First-principles data

Within RPBE//rev-vdW-DF2, the reaction N2* → 2 N* on Si-terminated tetragonal WSi2(112) precovered with 14.5 Si per nm² (surface cell area 1.24 nm²) (remark: the barrier may be far too high, as the path may not begin at the reactant's lowest pose; the search may have missed a lower arrangement of the layer) is found to have a reverse reaction barrier with respect to separately adsorbed products of 4.04 eV, a TS energy vs. gas-phase reactant of 1.48 eV and a ΔETS relative to the clean surface (gas-phase reference for both) of -0.21 eV. the surface reaction SiH₂I₂* → SiH₂I* + I* on nickel-terminated δ-Ni₂Si(100) (axes b < a < c) precovered with 5.7 chlorine atoms/nm² (surface cell area 1.05 nm²) was studied in optB88-vdW//rev-vdW-DF2 (remark: the same calculation in rev-vdW-DF2 missed its lab check on clean surfaces' barriers), where its reverse reaction barrier with respect to separately adsorbed products equals 1.59 eV, its TS energy vs. gas-phase reactant equals -1.06 eV and its ΔETS relative to the clean surface (gas-phase reference for both) equals 1.20 eV. Within RPBE//rev-vdW-DF2, the reaction Al(CH3)3* → Al(CH3)2* + CH3* on Al-terminated Al3Ta(110) precovered with 8.6 CH3O per nm² (1.4 nm² cell) (remark: the surface itself rearranges; the layer rearranges into a higher form than its reference, and a lower one may exist; an adsorbed state may be short-lived; the layer has a lower arrangement that the search missed; the saddle has no imaginary mode on a rigid slab; getting through the layer probably has a higher barrier) is found to have a reverse reaction barrier with respect to separately adsorbed products of 3.05 eV. Within r2SCAN+rVV10//rev-vdW-DF2, the reaction SiH3CH3* → CH3* + SiH3* on Ru/Si-terminated CsCl-type RuSi(110) precovered with 7.2 Cl per nm² (surface cell area 0.97 nm²) (remark: the same calculation in rev-vdW-DF2 missed its lab check on clean surfaces' barriers; the surface itself rearranges; the layer rearranges into a higher form than its reference, and a lower one may exist; the barrier may be too high, as the path starts above the reactants' lowest state) is found to have a reverse reaction barrier with respect to separately adsorbed products of 0.99 eV. AlH(CH₃)₂(ads) → AlH(CH₃)(ads) + CH₃(ads) on CoAl(110) (Al/Co termination, Al precoverage 14.3 nm⁻²) (surface cell area 0.91 nm²) was studied in RPBE//rev-vdW-DF2, where its reverse reaction barrier with respect to separately adsorbed products equals 0.64 eV and its TS energy vs. gas-phase reactant equals -1.12 eV. chlorine-assisted abstraction N₂H₄* + Cl* → NH₂NH* + HCl* on Ir(111) precovered with 7.8 Cl per nm² (surface cell area 1.03 nm²) was studied in RPBE//rev-vdW-DF2 (remark: the barrier may be too high, as the path starts above the reactants' lowest state; the layer rearranges into a higher form than its reference, and a lower one may exist; the search may have missed a lower arrangement of the layer), where its reverse reaction barrier with respect to separately adsorbed products equals 0.45 eV. Within r2SCAN+rVV10//rev-vdW-DF2, the reaction SiH4* → SiH3* + H* on Si-terminated CoSi2(111) precovered with 6.3 CH2CHCH2 per nm² (1.12 nm² cell) (remark: the same calculation in rev-vdW-DF2 missed its lab check on clean surfaces' barriers; the surface itself rearranges; the layer rearranges into a higher form than its reference, and a lower one may exist; the barrier may be too high, as the path starts above the reactants' lowest state; the search may have missed a lower arrangement of the layer; the barrier may be too low, as DFT didn't follow the whole path) is found to have a reverse reaction barrier with respect to separately adsorbed products of 2.19 eV. Within RPBE//rev-vdW-DF2, the elementary step SiH₃Cl* → SiH₃* + Cl* on TaSi₂(101̄2) (Si termination) with CH₃ pre-adsorbed at 7.9 per nm² (surface cell area 1.53 nm²) (remark: the surface itself rearranges; the layer has a lower arrangement that the search missed; the barrier may be far too high, as the path may not begin at the reactant's lowest pose; the saddle has no imaginary mode on a rigid slab; further bonds break past the saddle) is found to have a reverse reaction barrier with respect to separately adsorbed products of 1.65 eV. Within optB88-vdW//rev-vdW-DF2, the surface reaction SiH₃CH₃(ads) → SiH₂CH₃(ads) + H(ads) on Ni/Si-terminated NiSi(111) initially covered with 6.9 Cl adatoms per nm² (surface cell area 1.16 nm²) (remark: the same calculation in rev-vdW-DF2 missed its lab check on clean surfaces' barriers; the layer rearranges into a higher form than its reference, and a lower one may exist; the saddle has no imaginary mode on a rigid slab; the surface itself rearranges) is found to have a reverse reaction barrier with respect to separately adsorbed products of 0.74 eV. the reaction Si2H6* + F* → SiH3SiH2* + HF* on Mo(321) precovered with 10.8 F per nm² (1.11 nm² cell) was studied in optB88-vdW//rev-vdW-DF2 (remark: the same calculation in rev-vdW-DF2 missed its lab check on clean surfaces' barriers; an adsorbed state may be short-lived; the barrier may be far too high, as the path may not begin at the reactant's lowest pose), where its reverse reaction barrier with respect to separately adsorbed products equals 1.42 eV. the reaction RhCp(CO)2* → Rh(cyclo[CCHCHCHCH])(CO)2* + H* on Rh(111) precovered with 5.7 CO per nm² (1.57 nm² cell) was studied in rev-vdW-DF2 (remark: this method missed its lab check on clean surfaces' barriers; a ligand is bound by another atom than usual; an adsorbate's ring lies on the surface, and has nearly left its metal; the barrier may be too high, as the path starts above the reactants' lowest state), where its reverse reaction barrier with respect to separately adsorbed products equals 1.27 eV. Within optB88-vdW//rev-vdW-DF2, the surface reaction Si₃H₈* → SiH₃SiH₂SiH₂* + H* over CoSi(100) (Co/Si termination) at a Me-amd coverage of 3.2 per nm² (1.56 nm² cell, Me-amd: N,N'-dimethylacetamidinate) (remark: the same calculation in rev-vdW-DF2 missed its lab check on clean surfaces' barriers; the layer rearranges into a lower form than its reference; the layer has a lower arrangement that the search missed) is found to have a reverse reaction barrier with respect to separately adsorbed products of 0.90 eV. Within rev-vdW-DF2, dissociation of adsorbed O₂ into 2 adsorbed O on Ru(101̄5) precovered with 2.4 N,N'-dimethylacetamidinate per nm² (1.69 nm² cell, Me-amd: N,N'-dimethylacetamidinate) (remark: this method missed its lab check on clean surfaces' barriers) is found to have a reverse reaction barrier with respect to separately adsorbed products of 3.50 eV. Within rev-vdW-DF2, SiH₃CH₃* → CH₃* + SiH₃* on Br-precovered, Si-terminated NbSi₂(101̄2) (6.5 Br/nm²) (surface cell area 1.53 nm²) (remark: this method missed its lab check on clean surfaces' barriers; the surface itself rearranges; the layer rearranges into a higher form than its reference, and a lower one may exist) is found to have a reverse reaction barrier with respect to separately adsorbed products of 1.56 eV and a TS energy vs. gas-phase reactant of 1.45 eV. Within optB88-vdW//rev-vdW-DF2, Si₃H₈(ads) → SiH₃SiH₂(ads) + SiH₃(ads) on Si-terminated TiSi₂(111) (C54 phase) precovered with 1.7×10¹⁴ C₆H₆ per cm² (surface cell area 1.82 nm²) (remark: the same calculation in rev-vdW-DF2 missed its lab check on clean surfaces' barriers) is found to have a reverse reaction barrier with respect to separately adsorbed products of 1.40 eV and a TS energy vs. gas-phase reactant of 0.18 eV. Within r2SCAN+rVV10//rev-vdW-DF2, SiH₄(ads) → SiH₃(ads) + H(ads) on Si-terminated PtSi(011), axes b < a < c, at an Si precoverage of 15.8 nm⁻² (surface cell area 1.58 nm²) (remark: the same calculation in rev-vdW-DF2 missed its lab check on clean surfaces' barriers; the surface itself rearranges; the layer rearranges into a lower form than its reference; an adsorbed state may be short-lived; the search may have missed a lower arrangement of the layer) is found to have a reverse reaction barrier with respect to separately adsorbed products of 1.75 eV.